First-principles data

Task: estimate the rev-vdW-DF2//r2SCAN+rVV10 result for adsorbed AlCl3 on a fluorinated monoclinic HfO2 (-111) surface carrying 18.3 F atoms per nm² (non-dissociative adsorption, θ = 0.76 nm⁻²) (remark: not checked against measurements; counts from the monomer, though the vapour can be largely dimers; the surface is metastable, as it has a lower form; a bond of the surface opens).
Answer: E_ads (negative for stable adsorption) -1.32 eV